InGaZnO4 (R3m) with Sc on 11.1% of the In sites (1.4×10²¹ cm⁻³), crystal with Ga and Zn in separate layers, periodic array of neutral dopants, at the undoped r2SCAN lattice, no spin-orbit coupling
functional: r²SCAN
remark: not checked against measurements
mean energy of the Sc d level in the conduction band (above the valence band edge): 5.00 eV
bottom of the Sc d level in the conduction band (above the valence band edge): 4.71 eV
top of the Sc d level in the conduction band (above the valence band edge): 5.43 eV
filling of the Sc d level in the conduction band: 0.0 %
share on Sc of the Sc d level in the conduction band: 60 %